DFT results

- bilayer of BiTeBr (Te-Bi-Br from the bottom) on BiTeBr (Br-Bi-Te from the bottom) sliding from AcB CaB to AcB AbC stacking, stacking listed bottom to top, anions in uppercase: optB86b-vdW (remark: not checked against measurements; sensitive to the choice of valence shells) shear-type domain boundary energy (Frenkel-Kontorova) 0.562 eV/nm, tensile domain wall energy (Frenkel-Kontorova model) 0.930 eV/nm, width of a tensile domain wall in the Frenkel–Kontorova model 4.08 nm
- GaSe-type Ga2SeTe homobilayer with Te-terminated inner faces, Se-terminated outer faces and Ga pairs mid-layer, sliding from the AbbA BccB to the AbbA CaaC stacking, stacking listed bottom to top, anions in uppercase: DFT-LDA (remark: not checked against measurements) shear-type domain boundary energy (Frenkel-Kontorova) 0.757 eV/nm, tensile domain wall energy (Frenkel-Kontorova model) 1.216 eV/nm, width of a tensile domain wall in the Frenkel–Kontorova model 6.11 nm
- parallel GaSe homobilayer undergoing a sliding-induced stacking transition from AbbA BccB to AbbA CaaC, in-plane lattice strained -4% along both axes, site letters run upward, cations lowercase and anions uppercase: r²SCAN+rVV10 (remark: not checked against measurements) shear-type domain boundary energy (Frenkel-Kontorova) 0.681 eV/nm, tensile domain wall energy (Frenkel-Kontorova model) 1.137 eV/nm, width of a tensile domain wall in the Frenkel–Kontorova model 8.78 nm
- WSSe bilayer sliding from AbA BcB to AbA CaC stacking, lower layer Se-W-S and upper layer S-W-Se from the bottom, under a normal load of 2 GPa, stacking sequence read from the bottom, uppercase = anion: r²SCAN+rVV10 (remark: not checked against measurements) shear-type domain boundary energy (Frenkel-Kontorova) 1.275 eV/nm, tensile domain wall energy (Frenkel-Kontorova model) 2.024 eV/nm, width of a tensile domain wall in the Frenkel–Kontorova model 5.21 nm